- amorphous Si3N4 surface with 4.3 NH2 nm⁻² and 4.3 NH nm⁻², reaction N-H* + SiH2I2 → N-SiH2I* + HI, cell footprint 1.16 nm²: HSE06-D3(BJ)//r2SCAN+rVV10 (remark: not checked against measurements; its edge-sharing tetrahedra may be unusually reactive; one patch of a glass that a learned potential made; the adsorbed by-product has given its proton to another atom; the slab has a lower form) final-state energy with products adsorbed, relative to reactants at infinite separation -1.85 eV, gaseous product desorption energy 1.42 eV
- SiF3* dissociation to SiF2* and F* on C54-phase TiSi2(131) with mixed Si/Ti termination (indexed with a < b < c): r2SCAN+rVV10//rev-vdW-DF2 (remark: the same calculation in rev-vdW-DF2 missed its lab check) transition-state energy relative to the adsorbed reactant 0.19 eV
- gaseous MoO(OMe)2, name: dimethoxooxomolybdenum: ωB97X-D3(BJ) (remark: a ground state's spin is unsure) Hirshfeld partial charge on molybdenum 0.65 e, Hirshfeld charge on the terminal O atom bonded to the central Mo -0.37 e, Hirshfeld charge per OMe ligand -0.14 e
- rutile cell of 8 TiO2 formula units with 1 Ti replaced with Al and 1 H inserted interstitially, lowest-energy ordering identified, epitaxial (110) film strained biaxially by -2%, P1, parent rutile axes with a ≤ b: DFT (LDA) (remark: not checked against measurements) a-axis lattice constant 4.425 Å, lattice constant b 4.613 Å, unit-cell dimension c 2.855 Å, V_cell/Z 29.11 Å³, largest departure of a unit-cell angle from 90° 2.4 degrees
- an extra Na atom in amorphous MgSiO3, charge +1, Fermi level at mid-gap, mean over cells' lowest sites: DD-PBE0 on r2SCAN geometries (remark: not checked against measurements; a learned potential made the glass; the glass settled further in some cells) solution energy (atomic Na reference) -3.72 eV
- Ru(acac)2(CO)2 adsorbed on Ru(0001) precovered with 13.2 Al per nm², 1.59 nm² cell, acac: acetylacetonate: rev-vdW-DF2 (remark: this method missed its lab check on clean surfaces; the surface itself rearranges; the search may have missed a lower arrangement of the layer) energy of adsorption (negative = exothermic) -2.49 eV, change in adsorption energy relative to the clean surface (positive = weaker binding) 0.39 eV
- gas-phase ion-pair formation e⁻ + n-Si4H10 → SiH3SiH2SiH2⁺ + SiH3⁻ + e⁻, parent molecule: tetrasilane: PBE0-D3(BJ)//ωB97X-D3(BJ) (remark: not checked against measurements) minimum energy thermochemically required for the reaction at 0 K 8.65 eV
- first transition state in the aqueous cleavage of the Si-N bond of Si(NHSiH3)3-NH2 (a cluster model of silicon nitride) by water, 3 further explicit waters, in pure water, associative path; at this point: Si-O forms: ωB97M-V/SMD//B3LYP-D4 Wiberg bond index (WBI) for the Si-N bond to the departing group 0.56, IAO atomic charge at the Si centre 1.74 e, IAO atomic charge on the departing N atom -0.78 e, bond order (Wiberg) of the nascent Si–O bond 0.14
- AlH2I on the mixed aluminum/nickel-terminated NiAl (110) surface: detailed balance with unit sticking on optB88-vdW//rev-vdW-DF2 (remark: the same calculation in rev-vdW-DF2 missed its lab check on binding energies) log10 of the thermal desorption rate constant k_des in s⁻¹ at 200 °C -3.2, log10 of the thermal desorption rate constant k_des in s⁻¹ at 300 °C 0.4, log10 of the thermal desorption rate constant k_des in s⁻¹ at 400 °C 2.8
- InGaZnO4 in the amorphous state, O atom (neighbours Zn at 1.97 Å (which has 4 O), Zn at 1.98 Å (4 O), In at 2.09 Å (5 O), Zn at 2.27 Å (4 O); 2.37 Å from the defect) at an O vacancy (charge 0; the missing O was bonded to 1 In and 3 Zn; nearest metals Zn at 1.7 Å, Zn at 1.9 Å, In at 2.0 Å, Zn at 2.5 Å and Ga at 3.5 Å): HSE06 on r2SCAN geometries (remark: such values missed their lab check; a learned potential made the glass; it may ionize in a larger cell) ¹⁷O quadrupolar coupling constant C_Q -2.36 MHz, η (EFG) 0.53
- bare CoSi2(111) with the surface stacking sequence Si/Co/Si, reaction SiMe3(NMe2) → SiMe3* + NMe2* (SiMe3(NMe2) = (dimethylamino)trimethylsilane), cell footprint 1.10 nm²: optB88-vdW//r2SCAN+rVV10 (remark: not checked against measurements) final-state energy with products adsorbed, relative to reactants at infinite separation -0.60 eV
- silicon (100)-(2×1) with a single bromine on each dimer atom, etch step (*Si)2SiBr2 → the surface without it + SiBr2(g) (SiBr2 leaving; once the site has reacted with 1 HBr), simulation cell with a 1.18 nm² cross-section parallel to the surface: HSE06-D3(BJ)//r2SCAN+rVV10 with a ωB97M-V cluster correction (remark: r2SCAN+rVV10 missed its lab check on desorption; includes the strain of a crowded layer) energy of reaction with the products at infinite separation 2.53 eV, energy change on desorption of the gaseous product 0.69 eV